α-cristobalite SiO2(101) with 4.9 single silanols per nm², etch step (*O)3Si(CH3) + Cl(g) → (*O)3Si(CH2•) + HCl(g) (Cl• taking H), 1.63 nm² cell | r2SCAN+rVV10 (remark: not checked against measurements; without the halogen atom's spin-orbit coupling) | adsorption energy before reaction (negative if bound) -0.38 eV | reaction energy (from the separated reactants to the separated products) -0.03 eV
hydroxylated alpha-Al2O3 (0001) surface with 15.3 bridging OH groups per square nanometre, reaction O-SiMe3* + [AlMe2(OiPr)]2 → O-Al2Me3(OiPr)2* + SiMe4 (inhibitor's displacement; following O-H* + SiMe3(NMe2) → O-SiMe3* + HNMe2; the grafted Si is bonded to one O of the surface), 1.37 nm² cell | ωB97M-V//r2SCAN+rVV10 (remark: not checked against measurements) | adsorption energy before reaction (negative if bound) -1.11 eV | reaction energy (from the separated reactants to the separated products) -0.95 eV | reaction energy (from the separated reactants to the separated products, at the best site found) -1.44 eV | reaction energy (from the separated reactants to the adsorbed products, before desorption) -1.52 eV | desorption energy of the gaseous product 0.57 eV
monoclinic ZrO2(001) bearing 7.5 bridging OH per nm² (hydroxylated), reaction O-Ti(NMe2)3* + H2O → O-Ti(NMe2)2(OH)* + HNMe2 (co-reactant's ligand exchange; following O-H* + Ti(NMe2)4 → O-Ti(NMe2)3* + HNMe2; the grafted Ti is bonded to two O and one OH of the surface), 1.07 nm² cell | r2SCAN+rVV10 (remark: not checked against measurements) | adsorption energy before reaction (negative if bound) -0.91 eV | reaction energy (from the separated reactants to the separated products) -0.58 eV | reaction energy (from the separated reactants to the separated products, at the best site found) -0.86 eV | reaction energy (from the separated reactants to the adsorbed products, before desorption) -1.61 eV | desorption energy of the gaseous product 1.04 eV
uncovered Pt(111) surface, reaction WCl5 → WCl4* + Cl* (dissociative adsorption), 1.07 nm² cell | rev-vdW-DF2//r2SCAN+rVV10 (remark: not checked against measurements; its electronic state is in doubt) | adsorption energy before reaction (negative if bound) -2.42 eV | reaction energy (from the separated reactants to the product) -2.88 eV | reaction energy (from the separated reactants to the product, at the best site found) -2.92 eV